| Crystal | Space group | Case | Theory | Remark | Result |
|---|---|---|---|---|---|
| a-InZnO (In:Zn = 1:1) | - | O atom (neighbours Zn at 1.98 Å (which has 5 O), In at 2.07 Å (5 O), In at 2.20 Å (6 O); 2.72 Å from the defect) at interstitial H (charge -1; as H on metal; nearest metals Zn at 1.7 Å, Zn at 1.7 Å, Zn at 2.1 Å, In at 3.4 Å and Zn at 3.5 Å) | r2SCAN | not checked against measurements; a learned potential made the glass; usually not the lowest form at this charge; includes a lasting rearrangement of the glass; without the cell's charged background, about 0.2 eV higher per unit of positive charge; with the core hole its sign may differ | initial-state contribution to the O 1s binding energy shift from the average over O atoms in the defect-free film -0.88 eV; ΔEB(O 1s, initial state) with respect to the same site in the defect-free cell -1.15 eV |
| a-InGaZnO (In:Ga:Zn = 1:4:1) | - | In atom (with a share of the trapped electrons; neighbours O at 2.16, 2.16 and 2.17 Å; nearest metal Zn at 2.63 Å; 4.05 Å from the defect) at an O vacancy holding one H (charge -1; as H on metal; the missing O was bonded to 1 In, 1 Ga and 1 Zn; nearest metals Ga at 1.7 Å, In at 2.0 Å, Zn at 2.2 Å, Ga at 3.2 Å and Ga at 3.7 Å) | r2SCAN | a learned potential made the glass; metals trap two of the electrons, and in HSE06 such forms are almost never as stable as charge +1 | additional s electron count in the atom's sphere compared with its defect-free value 0.26 |
| hafnon (HfSiO₄) | - | vacancy–P defect pair (Vac_{O}–P_{Si}), q = 0, S = 1/2, approximate Cs symmetry | DD-PBE0 on HSE06 geometries | this charge is never the stable one | combined contribution of all hafnium atoms to the net spin magnetisation 0.57 electrons; combined contribution of all oxygen atoms to the net spin magnetisation 0.27 electrons; combined contribution of all phosphorus atoms to the net spin magnetisation 0.14 electrons; combined contribution of all silicon atoms to the net spin magnetisation 0.02 electrons |
| a-InGaZnO (In:Ga:Zn = 3:1:1) | - | O atom (bonded to 4 In; 3.17 Å from the defect) at an O vacancy (charge +2; the missing O was bonded to 2 In and 1 Ga; nearest metals Ga at 2.1 Å, In at 2.2 Å, In at 2.3 Å, In at 3.2 Å and Zn at 3.3 Å) | HSE06 on r²SCAN geometries | such values missed their lab check; a learned potential made the glass; includes a lasting rearrangement of the glass | ¹⁷O C_Q 1.61 MHz |
| wurtzite GaN | P6₃mc, no. 186 | Fe–B defect pair (Fe_{Ga}–B_{Ga}), charge 0, spin 5/2, about C1 symmetry, nucleus: Ga with 4 N at 1.95 to 1.96 Å, 3.24 Å from the atom with the most spin | HSE06 | the isotropic part lacks core polarization | gallium-69 hyperfine parameter along the principal axis of weakest coupling 4.49 MHz; ⁶⁹Ga A-tensor eigenvalue of intermediate magnitude 5.18 MHz; largest-magnitude principal value of the ⁶⁹Ga hyperfine tensor 7.65 MHz |
| cassiterite (SnO₂) | - | substitutional Se impurity at the O site, neutral, Se relaxed off-center | PBEsol (partly with r²SCAN force constants) + T-matrix | not checked against measurements | lowest resonance frequency of phonon scattering from scattering phase shifts, sharp and broad resonances alike 2.5 THz |
| OH-terminated m-HfO₂(1̄11) (terminal OH: 2.3 nm⁻², bridging OH: 2.3 nm⁻²) | - | surface O atom (bonded to Hf, and to Zr of the adsorbate; 0.3 Å above the adsorbate-free surface's top heavy atom) beside the adsorbed product of the step O-H* + O-Zr(NMe2)3* → (O)2Zr(NMe2)2* + HNMe2 (earlier: Zr(NMe2)4 binds at O-H and loses NMe2 as HNMe2), surface concentration Γ = 0.76 nm⁻² | r²SCAN ΔSCF on r²SCAN+rVV10 geometries | its lab check passed, but had no case like this; the product may have lower forms | O 1s binding energy (referenced to the vacuum level of the adsorbate-free surface, calibrated to one measured line) 534.03 eV; O 1s binding energy shift relative to the substrate peak -1.17 eV; initial-state contribution to the substrate-referenced oxygen 1s binding-energy shift -1.17 eV; O 1s final-state shift vs. the substrate line 0.00 eV |
| homogeneous gas-phase protolytic reaction between InCl₂I and HI producing InClI₂ and HCl | - | - | PBE0-D3(BJ)//ωB97X-D3(BJ) | - | enthalpy change from reactants to products at 298 K -32.4 kJ mol⁻¹ |
| cuprite Cu₂O | - | Geᵢ diffusion, path: the lowest for long-range travel, charge +2 | r2SCAN | not checked against measurements | activation barrier for hopping 0.28 eV |
| bilayer of GaSe-type GaInS2 (S-Ga-In-S from the bottom) on SnS2 in AbC AbbA stacking | - | stacking notation starts at the bottom, capitals mark anions, common in-plane lattice imposed on the layers | r²SCAN+rVV10 | not checked against measurements | interlayer distance between facing atomic planes 3.083 Å; electrostatic potential step Δφ across the slab (vacuum above minus below) -402.6 mV; interlayer shear mode of rigid layers 17.2 cm^-1; wavenumber of the rigid-layer breathing mode 28.9 cm^-1; areal density of electrons transferred from the bottom to the top layer -1.20 ×10¹² cm⁻² |
| a-InGaO (In:Ga = 1:5) | - | O atom (neighbours Ga at 1.81 Å (which has 4 O), Ga at 1.84 Å (4 O), Ga at 2.06 Å (6 O)), quenched structure 3, no defects | r²SCAN ΔSCF | not checked against measurements; a learned potential made the glass | O 1s core-level binding energy shift relative to the O average in the defect-free film 0.19 eV |
| MgF2(110) | - | ligand transfer F* + SnCl4 → Cl* + SnFCl3, which hands Cl to a top Mg atom (originally bonded to 5 F), 1.58 nm² cell | ωB97M-V//r²SCAN+rVV10 | not checked against measurements | E_ads before reaction (negative = bound) -1.29 eV; final-state energy before desorption, relative to the separated reactants -0.92 eV; E_rxn for the most stable form of the surface found, isolated reactants to isolated products 1.17 eV |
| ZB GaAs | - | O–Mg defect pair (O_{As}–Mg_{Ga}), charge 0, Cs symmetry, local vibrational mode: the 2nd highest of 4 | r2SCAN | - | wave number within the harmonic approximation 452 cm^-1; ω_harm (64-site cell, 1 k-point) 450 cm^-1; harmonic LVM frequency with the defect's ¹⁶O replaced by ¹⁸O 428 cm^-1 |
| breakdown of Ru(C₂H₄)Cl₃ already adsorbed on Al/Ru-terminated RuAl(110) into RuCl₃* and C₂H₄* | - | - | harmonic transition-state theory on optB88-vdW//rev-vdW-DF2 | the same calculation in rev-vdW-DF2 missed its lab check on barriers | log10 of the forward rate constant in s⁻¹ at 200 °C 11.4; log10 of the forward rate constant in s⁻¹ at 300 °C 11.7; log10 of the forward rate constant in s⁻¹ at 400 °C 11.9; log10 of the reverse rate constant in s⁻¹ at 300 °C, per site at unit coverages 12.6 |
| 3C-SiC | - | B–Al defect pair (B_{C}–Al_{Si}), 3C polytype, charge -1, spin 1/2, about C3v symmetry, nucleus: Si with 4 C at 1.86 to 1.90 Å, 4.89 Å from the atom with the most spin, mean of 3 alike | r²SCAN on HSE06 geometries | - | ∫(ρ↑ − ρ↓) dV over the atom's Voronoi cell 0.007 electrons |
| F interstitial in amorphous InGaZnO₄ (cooling rate 3 K/ps) | - | charge -1, as a fluoride ion, with F bonded to Zn at 2.04 Å, In at 2.23 Å, Zn at 2.30 Å, In at 2.43 Å | r2SCAN | a learned potential made the glass | largest harmonic vibrational wavenumber with only the defect atoms free to move 415 cm^-1; Bader charge of that F -0.82 e |